LiFeSi2O6 (C2/c), element: Li by r2SCAN+U => avg. E_bind of Li in the lattice 5.18 eV per atom, V_avg for 100% Li extraction 5.18 V, volume expansion on Li insertion, relative to the empty host 5.1 %, energy of the fully Li-extracted structure relative to competing phases 153 meV per atom, V_avg for complete Li removal 5.18 V